Simulation summary

We ran HSE06 on r²SCAN geometries on interstitial Mn at the perfect screw dislocation in silicon (Si) [Fd-3m] (Burgers vector 1/2⟨110⟩, line along ⟨110⟩, core structure: glide set, reconstructed with a double period, one defect per 15.4 Å of line) (remark: the same calculation in r2SCAN missed its lab check; the clean core has a lower form, which was corrected for) and found that its dislocation binding energy for a Fermi level 0.22 eV above the valence band maximum, positive if attractive is 0.84 eV and its dislocation binding energy for a Fermi level 0.95 eV above the valence band maximum, positive if attractive is 1.10 eV.

When Ga-site Li at an a-type TED in gallium nitride (GaN) [P6_3mc] (Burgers vector 1/3⟨11-20⟩, line along [0001], glide plane (1-100), core structure: 5/7 ring, one defect per 10.4 Å of line) is calculated with HSE06 on r²SCAN geometries (remark: the same calculation in r2SCAN missed its lab check in Si), the dislocation binding energy for a Fermi level 1.6 eV above the valence band maximum, positive if attractive is 3.07 eV and the dislocation binding energy for a Fermi level 2.8 eV above the valence band maximum, positive if attractive is 0.98 eV.